First-principles data

Rb$_{3}$ErV$_{2}$O$_{8}$ in P$\bar{3}$m1, +1.2% biaxial strain parallel to (11$\bar{2}$0) by TM (remark: not the ground state) => maximum local spin moment 2.939 μ_B